r²SCAN+rVV10 predicts that LuOF (space group P4/nmm) has a density of 9.31 g/cm³ and a cohesive energy of 6.94 eV/atom. r²SCAN+U gives monoclinic CsTiI$_3$ (space group C2/m, monoclinic) a density of 4.42 g/cm³ and an energy above competing phases of -28 meV/atom. PBE predicts that orthorhombic Ga$_2$ZrF$_6$ (space group Pnnm, orthorhombic) has a density of 2.58 g/cm³, an energy above competing phases of 25 meV/atom and a cohesive energy of 4.84 eV/atom. As measured, Cu3SbS4 (famatinite, I-42m) has a density of 4.687 g/cm³ (299 K, X-ray density). r2SCAN predicts that enargite-type Cu$_3$SbS$_4$ has a density of 4.73 g/cm³, an energy above competing phases of 21 meV/atom and a cohesive energy of 3.56 eV/atom. r²SCAN+rVV10 predicts that monoclinic BaSi$_3$P$_2$Se$_4$ (space group C2/c, monoclinic) has a density of 4.04 g/cm³, an energy above competing phases of 28 meV/atom and a cohesive energy of 4.24 eV/atom. r²SCAN+U gives rhombohedral LiFeCrNbO$_6$ (space group R3, rhombohedral) a density of 4.90 g/cm³. r²SCAN+U predicts that triclinic BiCoF$_6$ (space group P$\bar{1}$, triclinic) has a density of 5.42 g/cm³ and an energy above competing phases of 51 meV/atom. PBE predicts that Cs2KBiF6 (space group Fm-3m, #225) has a density of 4.47 g/cm³, an energy above competing phases of -34 meV/atom and a cohesive energy of 3.84 eV/atom.